DFT results

At the r2SCAN+rVV10 level, the reaction Ru(tmm)(CO)2* + H2 → Ru(tmm)(CO)2(H2) (which leaves the surface) on AlN(0001), with NH2 on three in four of the top Al atoms and NH3 on the rest, carrying the product of Ru(tmm)(CO)3 → Ru(tmm)(CO)2* + CO (1.00 nm² cell) (remark: the polar slab has an unscreened field; the precursor's own reaction is doubtful) shows a QTAIM charge of the reacting N atom at the transition state of -1.53 e and a QTAIM charge of the reacting Ru atom at the transition state of 0.81 e.
According to DD-PBE0 on HSE06 geometries, a substitutional nitrogen atom adjacent to hydrogen in an interstitial position in cubic diamond (carbon) (charge +1, spin 1/2, about C3v symmetry, nucleus: C with 4 C at 1.53 to 1.56 Å, 2.53 Å from the atom with the most spin, mean of 6 alike) has an isotropic ¹³C hyperfine coupling constant of 6.40 MHz, a b(¹³C) (where A∥ = a + 2b) of 1.01 MHz and an integrated spin magnetization in the atom's Voronoi volume of 0.006 electrons.
According to HISS, Os on Hf's site in monoclinic HfO2 (space group P21/c) (net spin 0 μB at charge -2 and 1 μB at charge -3) (remark: a lower electronic state was found; one charge is never the lowest (negative U); the host also self-traps holes; such values missed their lab check) has a vertical emission energy for radiative capture of a hole by the defect in charge state -3 of 3.55 eV.
At the DFT-r2SCAN level, cubic (B1) Al0.75Sc0.25N with 6.25% Mg on the cation sublattice and 2.08% compensating vacancies on the N sublattice (stress-free, one quasi-random Al33Sc12Mg3N47 cell) (remark: the same calculation in r2SCAN+rVV10 missed its lab check) shows an E − E_wz of 149.6 meV per formula unit.
At the rev-vdW-DF2 level, an adlayer of C6H6 on Al-terminated γ-TiAl(110) (1.83 nm² cell) (remark: not checked against measurements) shows an integral adsorption energy per adsorbate at 0.5 nm⁻² (negative if bound) of -0.49 eV, an integral adsorption energy per adsorbate at 1.1 nm⁻² (negative if bound) of -0.49 eV, an integral adsorption energy per adsorbate at 1.6 nm⁻² (negative if bound) of -0.49 eV, an integral adsorption energy per adsorbate at 2.2 nm⁻² (negative if bound) of -0.49 eV and an integral adsorption energy per adsorbate at 2.7 nm⁻² (negative if bound) of -0.47 eV.
At the DFT-HSE06 level, Mg-Zr co-doped wurtzite GaN with 4.17% Mg and 4.17% Zr on the cation sites (stress-free, one quasi-random Ga44Mg2Zr2N48 cell, single domain) (remark: not checked against measurements) shows a stress-form piezoelectric constant (e33) of 0.94 C/m2, a stress-form piezoelectric constant (e31) of -0.44 C/m2, a stress-form piezoelectric constant (e15) of -0.29 C/m2 and an e31,f piezoelectric coefficient of a substrate-clamped film of -0.71 C/m2.
According to transition-state theory on optB88-vdW//r2SCAN+rVV10, the reaction [C2H3O2]* + Hf(NMe2)4 → NMe2* + [C2H3O2]Hf(NMe2)3* (Hf(NMe2)4 = tetrakis(dimethylamido)hafnium) at a full inhibitor layer of acetic acid (bound by AcOH → C2H3O2* + ½ H2; 6.7 per nm²) on bare Cu(111) (1.48 nm² cell, gas at 10 Pa) (remark: not checked against measurements; a lower path may exist; from a constrained structure, not a true saddle; the final products' energy is unknown; with estimated vibrations) has a log10 of the net rate per site in s⁻¹ at 150 °C, ignoring competing reactions of -29.9, a log10 of the net rate per site in s⁻¹ at 250 °C, ignoring competing reactions of -25.2 and a log10 of the net rate per site in s⁻¹ at 350 °C, ignoring competing reactions of -22.0.
At the DFT-PBEsol level, a 4-atom Rh cluster on fluorinated α-Al2O3(0001), with 15.3 bridging F per nm² (lowest form found, unreacted with the surface) (remark: the same calculation in r2SCAN+rVV10 missed its lab check) shows an energy released per atom when isolated adatoms aggregate into the cluster (positive if exothermic) of 3.10 eV, an adatom detachment energy (one atom, final state an isolated adatom) of 4.42 eV, a formation energy per atom relative to the bulk metal of 3.56 eV, a cluster binding energy per atom with respect to atoms in vacuum (> 0 if bound) of 3.11 eV and a splitting energy into 2-atom + 2-atom adsorbed clusters of 4.53 eV.
According to DFT-r2SCAN, an In atom (neighbours O at 2.04, 2.05, 2.05 and 2.16 Å; nearest metal Zn at 3.21 Å; 2.32 Å from the defect) at an O vacancy (charge +2; the missing O was bonded to 3 In and 1 Ga; nearest metals Ga at 2.1 Å, In at 2.3 Å, In at 2.6 Å, In at 2.6 Å and Ga at 3.3 Å) in underdense amorphous InGaZnO4 of density 5.53 g/cm³ (remark: such values missed their lab check, which had only other elements; a learned potential made the glass; includes a lasting rearrangement of the glass) has a ¹¹⁵In NQCC (C_Q) of -237 MHz and an electric field gradient asymmetry parameter of 0.79.
At the HSE06 (partly with r2SCAN force constants) + T-matrix and Boltzmann transport level, a substitutional iron atom in Si (elemental silicon) (charge -1, 1 unpaired electron, no free-carrier scattering, 1e20 defects/cm³) (remark: the same calculation in r2SCAN missed its lab check on dopants that give free carriers; leaves out scattering by the defect's spin or reorientation; rough, as its electronic state depends on the k-points) shows an average phonon-defect scattering rate at 1 THz due to the mass difference only of 0.027 ns⁻¹, an average phonon-defect scattering rate at 1.5 THz due to the mass difference only of 0.15 ns⁻¹, an average phonon-defect scattering rate at 2 THz due to the mass difference only of 0.60 ns⁻¹, an average phonon-defect scattering rate at 3 THz due to the mass difference only of 8.0 ns⁻¹, an average phonon-defect scattering rate at 4 THz due to the mass difference only of 42 ns⁻¹ and an average phonon-defect scattering rate at 6 THz due to the mass difference only of 24 ns⁻¹.
According to RPBE//rev-vdW-DF2, the reaction CH2CH* → C2H2* + H* on Ni-terminated δ-Ni2Si(100) (axes b < a < c) (remark: not checked against measurements) has a reaction energy for separately adsorbed reactants and products of 0.47 eV.
According to DFT-PBEsol, carbon interstitial at the coincident-site interface joining NiAl(110) to the Si-terminated 3C-SiC(111) face (one solute atom per 1.16 nm², matched at 10:14 surface cells, rotated by 10.9°, SiC strained by 1.4% and -0.6%) (remark: the same calculation in r2SCAN missed its lab check; an idealized interface, with no sites tried inside the SiC) has a solute-induced change in the work of separation per solute atom in the Rice-Wang model, solute on the NiAl side after fracture (negative = embrittling) of 0.13 eV.
According to ωB97M-V//ωB97X-D3(BJ), gaseous GeH2(vinyl) (name: dihydrido(vinyl)germanium) has an energy of the relaxed cation relative to the cation at the neutral geometry of -0.78 eV and an E(anion, optimized) − E(anion, neutral geometry) of -0.58 eV.
At the ωB97M-V//ωB97X-D3(BJ) level, the gas-phase dissociative electron attachment e⁻ + Mg(OEt)2 → Mg(OEt) + OEt⁻ (remark: not checked against measurements) shows a thermochemical threshold at 0 K of 2.48 eV.
According to DFT-r2SCAN, an yttrium vacancy in cubic yttrium(III) oxide (space group Ia-3) (charge -3, on the Y site with 6 O at 2.28 Å) has a mean Bader charge per atom for 6 O atoms lying 2.6 Å from the defect center of -1.42 e, a mean Bader charge per atom for 6 Y atoms lying 3.5 Å from the defect center of 2.19 e and a mean Bader charge per atom for 4 Y atoms lying 4.0 Å from the defect center of 2.18 e.
According to rev-vdW-DF2, RhF6* + BH2* → RhF5* + BH2F* on Rh(111) (remark: this method missed its lab check; further bonds break past the saddle) has an activation energy relative to the separately adsorbed reactants of 0.38 eV.